Simulation summary

Q: What does r2SCAN meta-GGA give for a Ga atom (bonded to 4 O; 2.37 Å from the defect) at interstitial H (charge -1; as a hydroxyl; nearest metals Ga at 2.4 Å, Zn at 2.7 Å, In at 2.7 Å, In at 2.9 Å and Ga at 2.9 Å) in amorphous InGaZnO4 of low density (4.75 g/cm³) (remark: not checked against measurements; a learned potential made the glass; it may ionize in a larger cell; metals trap two of the electrons, and in HSE06 such forms are almost never as stable as charge +1; without the cell's charged background, about 0.2 eV higher per unit of positive charge; with the core hole its sign may differ)?
A: The Ga 1s binding energy shift in the initial-state approximation, relative to the Ga mean in the pristine film is -0.16 eV and the initial-state Ga 1s core-level binding energy shift relative to the same atom in the defect-free structure is -0.01 eV.